{"formula": "polar orthorhombic (Pca21) ZrO2 with Al on 6.25% of the cation sites, compensating vacancies on 1.56% of the O sites and uncompensated vacancies on 3.12% of the O sites", "case": "stress-free, one quasi-random Zr30Al2O61 cell, single domain, axis 1 the long one and 3 along the polarization as counted from fluorite", "xc": "DFT (PBEsol)", "remark": "not checked against measurements", "piezoelectric constant d33 [pm/V]": -2.4, "piezoelectric constant d31 [pm/V]": 0.3, "piezoelectric constant d32 [pm/V]": -2.6, "piezoelectric constant d15 [pm/V]": -1.3, "piezoelectric constant d24 [pm/V]": 15.4, "piezoelectric constant d33,f of a clamped film (along c) [pm/V]": -3.29}
{"formula": "AlN (wurtzite, overall cation-site occupancy: Mg 12.5%, Zr 12.5%, dopants only in every other basal plane)", "case": "unstrained single-domain Al36Mg6Zr6N48 supercell", "xc": "DFT (r2SCAN)", "remark": "the same calculation in r2SCAN+rVV10 missed its lab check", "piezoelectric constant d33 [pm/V]": 8.7, "piezoelectric constant d31 [pm/V]": -3.5, "piezoelectric constant d15 [pm/V]": -3.8, "piezoelectric constant d33,f of a clamped film (along c) [pm/V]": 5.98}
{"formula": "wurtzite BeO", "case": "stress-free, single domain", "xc": "DFT (LDA)", "remark": "not checked against measurements", "piezoelectric constant d33 [pm/V]": 1.1, "piezoelectric constant d31 [pm/V]": -0.6, "piezoelectric constant d15 [pm/V]": -0.8, "piezoelectric constant d33,f of a clamped film (along c) [pm/V]": 0.89}
{"formula": "wurtzite GaN with Zn on 8.33% of the cation sites and Ge on 8.33% of the cation sites", "case": "stress-free, one quasi-random Ga40Zn4Ge4N48 cell, single domain", "xc": "hybrid DFT (HSE06)", "remark": "the same calculation in r2SCAN+rVV10 missed its lab check", "piezoelectric constant d33 [pm/V]": 2.6, "piezoelectric constant d31 [pm/V]": -1.3, "piezoelectric constant d15 [pm/V]": -2.9, "piezoelectric constant d33,f of a clamped film (along c) [pm/V]": 1.88}
{"formula": "Gd/Nb co-substituted Pca2₁ Hf0.5Zr0.5O2 (Gd on 12.5% of cation sites, Nb on 12.5% of cation sites)", "case": "fully relaxed (zero stress), one Hf12Zr12Gd4Nb4O64 SQS realization, single ferroelectric domain, Voigt axes 1 ∥ long lattice vector and 3 ∥ P counted from fluorite", "xc": "r²SCAN+rVV10", "remark": "not checked against measurements; uncertain, as one strain is very soft", "piezoelectric constant d33 [pm/V]": -3.6, "piezoelectric constant d31 [pm/V]": -5.2, "piezoelectric constant d32 [pm/V]": -2.7, "piezoelectric constant d15 [pm/V]": -4.0, "piezoelectric constant d24 [pm/V]": 9.8}
{"formula": "Sb-doped polar orthorhombic Hf0.5Zr0.5O2 (Pca2₁) with Sb on 12.5% of cation sites and charge-compensating vacancies on 3.12% of O sites", "case": "fully relaxed (zero stress), one Hf14Zr14Sb4O62 SQS realization, single ferroelectric domain, Voigt axes 1 ∥ long lattice vector and 3 ∥ P counted from fluorite", "xc": "DFT (r2SCAN)", "remark": "not checked against measurements; uncertain, as one strain is very soft; functionals disagree widely", "piezoelectric constant d33 [pm/V]": -16.0}
{"formula": "wurtzite AlN with In on 8.33% of the cation sites and Lu on 8.33% of the cation sites", "case": "stress-free, one quasi-random Al40In4Lu4N48 cell, single domain", "xc": "hybrid DFT (HSE06)", "remark": "the same calculation in r2SCAN+rVV10 missed its lab check", "piezoelectric constant d33 [pm/V]": 6.8, "piezoelectric constant d31 [pm/V]": -2.9, "piezoelectric constant d15 [pm/V]": -3.3, "piezoelectric constant d33,f of a clamped film (along c) [pm/V]": 4.82}
{"formula": "polar orthorhombic (Pca21) HfO2 with Ga on 18.8% of the cation sites and compensating vacancies on 4.69% of the O sites", "case": "stress-free, one quasi-random Hf26Ga6O61 cell, single domain, axis 1 the long one and 3 along the polarization as counted from fluorite", "xc": "DFT (LDA)", "remark": "not checked against measurements", "piezoelectric constant d33 [pm/V]": -4.2, "piezoelectric constant d31 [pm/V]": 0.6, "piezoelectric constant d32 [pm/V]": -1.9, "piezoelectric constant d15 [pm/V]": 1.2, "piezoelectric constant d24 [pm/V]": 6.7, "piezoelectric constant d33,f of a clamped film (along c) [pm/V]": -4.66}
{"formula": "wurtzite AlN containing 29.2 at.% scandium relative to total cations", "case": "zero stress, one Al34Sc14N48 special quasirandom structure (SQS), single-domain", "xc": "DFT (PBEsol)", "piezoelectric constant d33 [pm/V]": 21.5, "piezoelectric constant d31 [pm/V]": -7.9, "piezoelectric constant d15 [pm/V]": -2.8, "piezoelectric constant d33,f of a clamped film (along c) [pm/V]": 11.66}
{"formula": "wurtzite AlN with In on 12.5% of the cation sites and Y on 12.5% of the cation sites", "case": "stress-free, one quasi-random Al36In6Y6N48 cell, single domain", "xc": "hybrid DFT (HSE06)", "remark": "the same calculation in r2SCAN+rVV10 missed its lab check", "piezoelectric constant d33 [pm/V]": 8.9, "piezoelectric constant d31 [pm/V]": -3.8, "piezoelectric constant d15 [pm/V]": -4.2, "piezoelectric constant d33,f of a clamped film (along c) [pm/V]": 5.85}
{"formula": "wurtzite AlN with Ga on 8.33% of the cation sites and Y on 8.33% of the cation sites", "case": "stress-free, one quasi-random Al40Ga4Y4N48 cell, single domain", "xc": "DFT (PBEsol)", "remark": "the same calculation in r2SCAN+rVV10 missed its lab check", "piezoelectric constant d33 [pm/V]": 7.6, "piezoelectric constant d31 [pm/V]": -3.2, "piezoelectric constant d15 [pm/V]": -4.2, "piezoelectric constant d33,f of a clamped film (along c) [pm/V]": 5.29}
{"formula": "polar orthorhombic (Pca21) Hf0.5Zr0.5O2 with N on 9.38% of the anion sites and compensating vacancies on 4.69% of the O sites", "case": "fully relaxed (zero stress), one Hf16Zr16O55N6 SQS realization, single ferroelectric domain, Voigt axes 1 ∥ long lattice vector and 3 ∥ P counted from fluorite", "xc": "hybrid DFT (HSE06)", "remark": "not checked against measurements; the polar phase is strongly distorted; a more distorted form of the stress-free polar phase is lower", "piezoelectric constant d33 [pm/V]": -0.8, "piezoelectric constant d31 [pm/V]": -0.6, "piezoelectric constant d32 [pm/V]": -1.6, "piezoelectric constant d15 [pm/V]": -0.3, "piezoelectric constant d24 [pm/V]": 7.2, "piezoelectric constant d33,f of a clamped film (along c) [pm/V]": -1.56}
{"formula": "wurtzite Al0.67Sc0.33N with Be on 4.17% of the cation sites and O on 4.17% of the anion sites", "case": "stress-free, one quasi-random Al30Sc16Be2N46O2 cell, single domain", "xc": "DFT (LDA)", "remark": "the same calculation in r2SCAN+rVV10 missed its lab check", "piezoelectric constant d33 [pm/V]": 34.2, "piezoelectric constant d31 [pm/V]": -11.7, "piezoelectric constant d15 [pm/V]": -2.2, "piezoelectric constant d33,f of a clamped film (along c) [pm/V]": 17.16}
{"formula": "Ga-doped polar orthorhombic Hf0.75Zr0.25O2 (Pca2₁) with Ga on 6.25% of cation sites and charge-compensating vacancies on 1.56% of O sites", "case": "fully relaxed (zero stress), one Hf23Zr7Ga2O63 SQS realization, single ferroelectric domain, Voigt axes 1 ∥ long lattice vector and 3 ∥ P counted from fluorite", "xc": "DFT (PBEsol)", "remark": "not checked against measurements", "piezoelectric constant d33 [pm/V]": -1.5, "piezoelectric constant d31 [pm/V]": -3.7, "piezoelectric constant d32 [pm/V]": -2.3, "piezoelectric constant d15 [pm/V]": -4.5, "piezoelectric constant d24 [pm/V]": 11.1, "piezoelectric constant d33,f of a clamped film (along c) [pm/V]": -3.30}
{"formula": "wurtzite ZnO doped with Si (2.08% of cation sites), charge-compensated by cation vacancies (2.08% of cation sites)", "case": "zero stress, one Zn46SiO48 special quasirandom structure (SQS), single-domain", "xc": "DFT (LDA)", "remark": "the same calculation in r2SCAN+rVV10 missed its lab check", "piezoelectric constant d33 [pm/V]": 11.9, "piezoelectric constant d31 [pm/V]": -6.1, "piezoelectric constant d15 [pm/V]": -14.2, "piezoelectric constant d33,f of a clamped film (along c) [pm/V]": 5.73}
{"formula": "wurtzite Al0.67Sc0.33N with Gd on 12.5% of the cation sites", "case": "stress-free, one quasi-random Al26Sc16Gd6N48 cell, single domain", "xc": "DFT (LDA)", "remark": "the same calculation in r2SCAN+rVV10 missed its lab check", "piezoelectric constant d33 [pm/V]": 39.1, "piezoelectric constant d31 [pm/V]": -14.7, "piezoelectric constant d15 [pm/V]": -3.0, "piezoelectric constant d33,f of a clamped film (along c) [pm/V]": 16.60}
{"formula": "wurtzite Al0.75Sc0.25N containing 16.7 at.% gallium relative to total cations", "case": "zero stress, one Al28Sc12Ga8N48 special quasirandom structure (SQS), single-domain", "xc": "DFT (r2SCAN)", "remark": "the same calculation in r2SCAN+rVV10 missed its lab check", "piezoelectric constant d33 [pm/V]": 11.7, "piezoelectric constant d31 [pm/V]": -4.5, "piezoelectric constant d15 [pm/V]": -2.6, "piezoelectric constant d33,f of a clamped film (along c) [pm/V]": 7.43}
{"formula": "Al-doped polar orthorhombic ZrO2 (Pca2₁) with Al on 6.25% of cation sites and charge-compensating vacancies on 1.56% of O sites", "case": "fully relaxed (zero stress), one Zr30Al2O63 SQS realization, single ferroelectric domain, Voigt axes 1 ∥ long lattice vector and 3 ∥ P counted from fluorite", "xc": "r²SCAN+rVV10", "remark": "not checked against measurements; functionals disagree widely", "piezoelectric constant d33 [pm/V]": -2.1, "piezoelectric constant d33,f of a clamped film (along c) [pm/V]": -4.19}
{"formula": "(Na, Al)-codoped w-ZnO with Na on 4.17% and Al on 4.17% of cation sites", "case": "zero stress, one Zn44Na2Al2O48 special quasirandom structure (SQS), single-domain", "xc": "DFT (r2SCAN)", "remark": "the same calculation in r2SCAN+rVV10 missed its lab check", "piezoelectric constant d33 [pm/V]": 11.7, "piezoelectric constant d31 [pm/V]": -5.7, "piezoelectric constant d15 [pm/V]": -12.6, "piezoelectric constant d33,f of a clamped film (along c) [pm/V]": 5.83}
{"formula": "polar orthorhombic (Pca21) Hf0.5Zr0.5O2 with Ga on 3.12% of the cation sites and Ta on 3.12% of the cation sites", "case": "stress-free, one quasi-random Hf15Zr15GaTaO64 cell, single domain, axis 1 the long one and 3 along the polarization as counted from fluorite", "xc": "DFT (PBEsol)", "remark": "not checked against measurements", "piezoelectric constant d33 [pm/V]": -2.2, "piezoelectric constant d31 [pm/V]": -3.8, "piezoelectric constant d32 [pm/V]": -2.4, "piezoelectric constant d15 [pm/V]": -3.6, "piezoelectric constant d24 [pm/V]": 9.3, "piezoelectric constant d33,f of a clamped film (along c) [pm/V]": -4.07}
{"formula": "(Zn, Sn)-codoped w-AlN with Zn on 4.17% and Sn on 4.17% of cation sites", "case": "zero stress, one Al44Zn2Sn2N48 special quasirandom structure (SQS), single-domain", "xc": "DFT (PBEsol)", "remark": "the same calculation in r2SCAN+rVV10 missed its lab check", "piezoelectric constant d33 [pm/V]": 6.1, "piezoelectric constant d31 [pm/V]": -2.6, "piezoelectric constant d15 [pm/V]": -3.5, "piezoelectric constant d33,f of a clamped film (along c) [pm/V]": 4.50}
{"formula": "wurtzite-type AlN containing 8.33 at.% substitutional phosphorus on an anion basis", "case": "unstrained single-domain Al48P4N44 supercell", "xc": "hybrid DFT (HSE06)", "remark": "the same calculation in r2SCAN+rVV10 missed its lab check", "piezoelectric constant d33 [pm/V]": 5.4, "piezoelectric constant d31 [pm/V]": -2.1, "piezoelectric constant d15 [pm/V]": -2.6, "piezoelectric constant d33,f of a clamped film (along c) [pm/V]": 4.30}
{"formula": "polar orthorhombic (Pca21) Hf0.5Zr0.5O2 with Zn on 3.12% of the cation sites and compensating vacancies on 1.56% of the O sites", "case": "stress-free, one quasi-random Zr16Hf15ZnO63 cell, single domain, axis 1 the long one and 3 along the polarization as counted from fluorite", "xc": "r²SCAN+rVV10", "remark": "not checked against measurements", "piezoelectric constant d33 [pm/V]": -2.0, "piezoelectric constant d31 [pm/V]": -2.5, "piezoelectric constant d32 [pm/V]": -2.8, "piezoelectric constant d15 [pm/V]": -2.5, "piezoelectric constant d24 [pm/V]": 7.7, "piezoelectric constant d33,f of a clamped film (along c) [pm/V]": -3.61}
{"formula": "(In, Lu)-codoped w-AlN with In on 4.17% and Lu on 4.17% of cation sites", "case": "zero stress, one Al44In2Lu2N48 special quasirandom structure (SQS), single-domain", "xc": "r²SCAN+rVV10", "remark": "this method missed its lab check", "piezoelectric constant d33 [pm/V]": 6.1, "piezoelectric constant d31 [pm/V]": -2.5, "piezoelectric constant d15 [pm/V]": -2.9, "piezoelectric constant d33,f of a clamped film (along c) [pm/V]": 4.45}
{"formula": "polar orthorhombic (space group No. 29) ZrO2 co-substituted with Y (12.5% of cation sites) and Ge (6.25% of cation sites) plus compensating O-site vacancies (3.12% of O sites)", "case": "fully relaxed (zero stress), one Zr26Y4Ge2O62 SQS realization, single ferroelectric domain, Voigt axes 1 ∥ long lattice vector and 3 ∥ P counted from fluorite", "xc": "hybrid DFT (HSE06)", "remark": "not checked against measurements; the polar phase is strongly distorted; functionals disagree widely", "piezoelectric constant d33 [pm/V]": -1.2, "piezoelectric constant d33,f of a clamped film (along c) [pm/V]": -1.49}
{"formula": "Ce-substituted Pca2₁ HfO2, 3.12% of cation sites", "case": "fully relaxed (zero stress), one Hf31CeO64 SQS realization, single ferroelectric domain, Voigt axes 1 ∥ long lattice vector and 3 ∥ P counted from fluorite", "xc": "DFT (LDA)", "remark": "not checked against measurements", "piezoelectric constant d33 [pm/V]": -2.8, "piezoelectric constant d31 [pm/V]": -1.3, "piezoelectric constant d32 [pm/V]": -1.8, "piezoelectric constant d15 [pm/V]": -1.4, "piezoelectric constant d24 [pm/V]": 7.5, "piezoelectric constant d33,f of a clamped film (along c) [pm/V]": -3.85}
{"formula": "(Li, Hf)-codoped w-AlN with Li on 8.33% and Hf on 16.7% of cation sites", "case": "zero stress, one Al36Hf8Li4N48 special quasirandom structure (SQS), single-domain", "xc": "hybrid DFT (HSE06)", "remark": "the same calculation in r2SCAN+rVV10 missed its lab check", "piezoelectric constant d33 [pm/V]": 16.9, "piezoelectric constant d31 [pm/V]": -6.0, "piezoelectric constant d15 [pm/V]": -3.7, "piezoelectric constant d33,f of a clamped film (along c) [pm/V]": 10.60}
{"formula": "wurtzite AlN with Sr on 4.17% of the cation sites and Ge on 4.17% of the cation sites", "case": "stress-free, one quasi-random Al44Sr2Ge2N48 cell, single domain", "xc": "hybrid DFT (HSE06)", "remark": "the same calculation in r2SCAN+rVV10 missed its lab check", "piezoelectric constant d33 [pm/V]": 5.6, "piezoelectric constant d31 [pm/V]": -2.2, "piezoelectric constant d15 [pm/V]": -3.3, "piezoelectric constant d33,f of a clamped film (along c) [pm/V]": 4.22}
{"formula": "wurtzite GaN with B on 8.33% of the cation sites", "case": "stress-free, one quasi-random Ga44B4N48 cell, single domain", "xc": "r²SCAN+rVV10", "remark": "this method missed its lab check", "piezoelectric constant d33 [pm/V]": 2.0, "piezoelectric constant d31 [pm/V]": -1.1, "piezoelectric constant d15 [pm/V]": -2.5, "piezoelectric constant d33,f of a clamped film (along c) [pm/V]": 1.43}
{"formula": "polar o-phase HfO2 (Pca2_1) doped with Sc on 6.25% of cation sites, with 1.56% of the O sites vacant for charge compensation and a further 3.12% vacant uncompensated", "case": "fully relaxed (zero stress), one Hf30Sc2O61 SQS realization, single ferroelectric domain, Voigt axes 1 ∥ long lattice vector and 3 ∥ P counted from fluorite", "xc": "DFT (PBEsol)", "remark": "not checked against measurements", "piezoelectric constant d33 [pm/V]": -2.8, "piezoelectric constant d31 [pm/V]": -2.0, "piezoelectric constant d32 [pm/V]": -1.7, "piezoelectric constant d15 [pm/V]": -2.4, "piezoelectric constant d24 [pm/V]": 7.5, "piezoelectric constant d33,f of a clamped film (along c) [pm/V]": -4.02}
{"formula": "Sn-substituted Pca2₁ ZrO2, 3.12% of cation sites", "case": "fully relaxed (zero stress), one Zr31SnO64 SQS realization, single ferroelectric domain, Voigt axes 1 ∥ long lattice vector and 3 ∥ P counted from fluorite", "xc": "DFT (PBEsol)", "remark": "not checked against measurements", "piezoelectric constant d33 [pm/V]": -2.8, "piezoelectric constant d31 [pm/V]": -3.3, "piezoelectric constant d32 [pm/V]": -2.9, "piezoelectric constant d15 [pm/V]": -3.7, "piezoelectric constant d24 [pm/V]": 8.9, "piezoelectric constant d33,f of a clamped film (along c) [pm/V]": -4.73}
{"formula": "polar o-ZrO2 co-doped with cation-site Ta (3.12%) and anion-site N (1.56%)", "case": "fully relaxed (zero stress), one Zr31TaO63N SQS realization, single ferroelectric domain, Voigt axes 1 ∥ long lattice vector and 3 ∥ P counted from fluorite", "xc": "r²SCAN+rVV10", "remark": "not checked against measurements", "piezoelectric constant d33 [pm/V]": -2.4, "piezoelectric constant d31 [pm/V]": -2.9, "piezoelectric constant d32 [pm/V]": -3.1, "piezoelectric constant d15 [pm/V]": -3.2, "piezoelectric constant d24 [pm/V]": 8.6, "piezoelectric constant d33,f of a clamped film (along c) [pm/V]": -4.27}